DFT results

OFR2 run on NbMo₂Se₂Te₄ (P3m1, #156) finished: calculated E_gap = 0.00 eV
PBE0-1/3 run on LiThNSe (R-3m), +2.25% shear strain between [11-20] and [1-100] finished: calculated E_gap = 4.06 eV
M11 run on Rb₃At₂IBr₃Cl₃ (Cm, #8) finished: calculated E_gap = 7.49 eV
DFT (PBEsol) run on TaIr₅ (Cmmm, #65), +1.5% biaxial strain in the (001) plane, other dimensions held finished: calculated E_gap = 0.00 eV
B3LYP run on ScInAl₂N₄ (R3̄m, #166) finished: calculated E_gap = 3.10 eV
DFT (r2SCAN) run on ZrTa₅Pt₂ (P4̄m2, #115) finished: calculated E_gap = 0.00 eV
hybrid DFT (HSE06) run on V₆CuPd (Pm3̄, #200) finished: calculated E_gap = 0.00 eV
HSEsol run on ordered Hf₀.₅Zr₀.₅O₂ (Pmmn, #59), +1.5% shear strain between [010] and [100] finished: calculated E_gap = 5.79 eV
LAK run on CaPt₃Cu₂ (P6/mmm, #191) finished: calculated E_gap = 0.00 eV
hybrid DFT (HSE06) run on RbAgAlF₆ (C2, #5) finished: calculated E_gap = 0.00 eV
r²SCAN+D3(BJ) run on OsO4 (I-42m), at 2 GPa finished: calculated E_gap = 3.43 eV
hybrid DFT (HSE06) run on PdPt₇In₄ (P1̄, #2) finished: calculated E_gap = 0.00 eV
r²SCAN+D3(BJ) run on GaPSe₄ (P4̄2c, #112) finished: calculated E_gap = 1.71 eV
hybrid DFT (HSE06) run on NbReMo₂Se₈ (Pmm2, #25), +3% biaxial strain in the (010) plane, other dimensions held finished: calculated E_gap = 0.00 eV
DSH run on ScBrI2 (C2/m) finished: calculated E_gap = 3.28 eV
hybrid DFT (HSE06) run on KInCl₃ (R3, #146) finished: calculated E_gap = 3.03 eV